DFT results

| Crystal | Space group | Method | Remark | Heat of formation [eV/atom] |
|---|---|---|---|---|
| Ta₂Se₅ | C2/c | DFT (LDA) | doubtful: it includes the strain energy of another functional's geometry | -0.49 |